DFT results

r²SCAN+SOC gives orthorhombic Sc₂MoN₄ (space group #70) a formation energy of -1.3 eV/atom.

LDA gives MgYCuGa (space group F-43m) a formation energy of -0.4 eV/atom.

rVV10 predicts that cubic Ta₂TiIr (space group #225) has a formation energy of -0.3 eV/atom.

LDA gives monoclinic NaLi₃Sr₂S₄ (space group #8) (remark: doubtful: it includes the strain energy of another functional's geometry) a formation energy of -1.7 eV/atom.

PBEsol predicts that orthorhombic SnSi₃ (space group #59) has a formation energy of 0.1 eV/atom.

BEEF-vdW gives tetragonal Rh₅Au₄ (space group #139) a formation energy of 0.2 eV/atom.

PET-OMat-S+D3(BJ) (machine-learned potential) gives tetragonal RbCaAs (space group #129) a formation energy of -0.9 eV/atom.

AM05 predicts that orthorhombic K₂Li₂ZrSe₄ (space group #21) (remark: doubtful: it includes the strain energy of another functional's geometry) has a formation energy of -1.3 eV/atom.

SOGGA gives monoclinic SrSF (space group #12) a formation energy of -2.6 eV/atom.

PBEsol gives monoclinic Ta₂CrMnCo₂ (space group #12) a formation energy of -0.2 eV/atom.

r²SCAN gives monoclinic Cs₂Na₃AgF₆ (space group #5) a formation energy of -2.6 eV/atom.

HSE06 predicts that Sc6In2GaS3 (space group C2/m) has a formation energy of -1.3 eV/atom.